With revTPSS, we obtain for ordered Al$_{0.25}$In$_{0.75}$N (P$\bar{4}$3m, no. 215) an E$_{mix}$ (ref. AlN and InN, both F$\bar{4}$3m) of 32.79 meV/atom. Calculations on AlInN2 (P-4m2) with HSEsol (remark: doubtful: it includes the strain energy of another functional's geometry) yield an E$_{mix}$ (ref. AlN and InN, both F$\bar{4}$3m) of 57.08 meV/atom.